We ran LDA on trigonal Na<sub>3</sub>Li<sub>3</sub>Zn<sub>2</sub>NiO<sub>6</sub> [P31m, no. 157] and found that its average DOS within approximately ±0.4 eV of the Fermi level is 0.282 states/eV per atom, its spin polarisation near the Fermi level is -99.77 % and its highest spin moment of any atom is 1.444 μB. We ran HSE on a tin-on-arsenic substitution (next to 1 As and 3 Re) in cubic Re<sub>3</sub>As<sub>7</sub> [Im-3m, no. 229] (1-in-28 replacement) and found that its average DOS within approximately ±0.4 eV of the Fermi level is 0.337 states/eV per atom. When rhombohedral SnGe<sub>3</sub> [R-3m, no. 166] is calculated with OFR2, the average DOS within approximately ±0.4 eV of the Fermi level is 0.063 states/eV per atom. We ran HISS on cubic V<sub>6</sub>PtNi [Pm-3, no. 200] and found that its average DOS within approximately ±0.4 eV of the Fermi level is 0.722 states/eV per atom. When monoclinic Sn<sub>5</sub>BiSe<sub>6</sub> [C2/m, no. 12] is calculated with optB88-vdW, the average DOS within approximately ±0.4 eV of the Fermi level is 0.322 states/eV per atom. When a neutral vacant antimony site (site 2 of 4) in rhombohedral In<sub>4</sub>GaAsSb<sub>4</sub> [R3m, no. 160] (supercell of 30 atoms) is calculated with r²SCAN, the average DOS within approximately ±0.4 eV of the Fermi level is 0.118 states/eV per atom. When a hafnium-on-tungsten substitution (15-fold site) in monoclinic W<sub>5</sub>Si<sub>3</sub> [C2/c, no. 15] (1-in-20 replacement) is calculated with r2SCAN+SOC, the average DOS within approximately ±0.4 eV of the Fermi level is 0.488 states/eV per atom. When Ta substituting for Nb in Nb3Mo4 [R-3] (16.7% Ta) is calculated with GGA-PBEsol, the average DOS within approximately ±0.4 eV of the Fermi level is 0.605 states/eV per atom. We ran r²SCAN on a neutral aluminum self-interstitial in hexagonal HfCrAlC [P-6m2, no. 187] (supercell of 32 atoms) and found that its average DOS within approximately ±0.4 eV of the Fermi level is 0.327 states/eV per atom, its spin polarisation near the Fermi level is 13.86 % and its highest spin moment of any atom is 2.014 μB. We ran GGA-PBEsol on a zinc-on-iron substitution in cubic FeAl [Pm-3m, no. 221] (1-in-16 replacement) and found that its average DOS within approximately ±0.4 eV of the Fermi level is 1.064 states/eV per atom, its spin polarisation near the Fermi level is -52.90 %, its total magnetic moment per cell is 9.254 μB and its highest spin moment of any atom is 1.397 μB. We ran r²SCAN on tetragonal La<sub>2</sub>Rh<sub>3</sub>CuGa<sub>4</sub> [P-4m2, no. 115] and found that its average DOS within approximately ±0.4 eV of the Fermi level is 0.661 states/eV per atom. When a bismuth-on-arsenic substitution in monoclinic Cu<sub>3</sub>AsSSe<sub>3</sub> [Cm, no. 8] (1-in-4 replacement) is calculated with GGA-PBEsol, the average DOS within approximately ±0.4 eV of the Fermi level is 0.442 states/eV per atom. We ran r²SCAN on trigonal Mg<sub>3</sub>IrCu<sub>2</sub> [P-3m1, no. 164] and found that its average DOS within approximately ±0.4 eV of the Fermi level is 0.299 states/eV per atom. We ran HSE on monoclinic Sc<sub>6</sub>As<sub>5</sub>Te [C2/m, no. 12] and found that its average DOS within approximately ±0.4 eV of the Fermi level is 0.178 states/eV per atom. When FeRu3Co2Ni2 [Fmm2] is calculated with HISS, the average DOS within approximately ±0.4 eV of the Fermi level is 0.353 states/eV per atom, the spin polarisation near the Fermi level is -14.99 % and the highest spin moment of any atom is 3.278 μB. When trigonal MgScNi [P31m, no. 157] is calculated with HSE, the average DOS within approximately ±0.4 eV of the Fermi level is 0.632 states/eV per atom.